Calculated properties

1. WMoGeSi3 (P4mm), Sb substituting for Ge, 1 in 4: PBEsol a-axis lattice constant 3.245 angstrom, c lattice constant 7.996 angstrom, average nearest-neighbor distance at the 10-coordinate dopant site 2.738 angstrom, relative change in mean atomic volume 2.268 %
2. HfSi2, thin (110)-oriented layer, thickness of about 11 Å, with substitution of the outermost Hf by Nb: r2SCAN+D3(BJ)-ATM+SOC vacuum work function 3.7 eV